Calculated properties

At the RPBE level, ZrN (zirconium mononitride) [Fm-3m, cubic] (shear plane (111), shear direction [1-10], remaining stresses zero) (remark: the same calculation in r2SCAN missed its lab check) shows a τ<sub>ideal</sub> (true shear stress, first peak) of 25.2 GPa.